Ba2VSe3S [P2_1]; PBEsol; volume: 28.3 Å³/atom
ordered Zn0.5Cd0.25Hg0.25Te [I-42m]; HSE06; density: 6.186 g/cm³; mean distance to the nearest neighbour: 2.716 Å; lattice constant a: 6.331 Å; lattice constant c: 12.78 Å; mean distance from Te to its 4 nearest neighbours: 2.752 Å
La3Ta2N6 [I4/mmm], (101) surface, 7.9 Å film; r2SCAN+SOC; electron affinity: 2.32 eV
ordered ScIn0.8Ga0.2 (110) surface [P4/mmm], 9.0 Å film; PBEsol; surface energy: 1.14 J/m2
BaMgAu2, (11-20)-oriented film, about 14 Å thick (on the ordered crystal's own axes), with Pd for the outermost Au; HSE06; work function: 2.98 eV
LaCrS3 [Pnma], (010) surface, 3.8 Å film; PBEsol (remark: doubtful); surface energy: 0.61 J/m2
PuWC2 [Pnma], neutral plutonium monovacancy, 32-atom cell; LDA; density of states within about 0.4 eV of the Fermi level: 1.268 states/eV per atom; spin polarisation near the Fermi level: 10.38 %; net spin moment of the cell: 4.365 μB; largest spin moment on one atom: 3.966 μB
Mg3Ag2Ga4Al2 (0001) surface [P-3m1], 12.2 Å film; LDA; work function: 4.23 eV